Computed values

1. lanthanum oxide La3O4 [#166]: DFT-r2SCAN modulus of rigidity (G) 49 GPa, Young's modulus 129 GPa
2. Mg13Zn7Sb4O28F4 [I-42m]: DFT-r2SCAN modulus of rigidity (G) 65 GPa, Young's modulus 168 GPa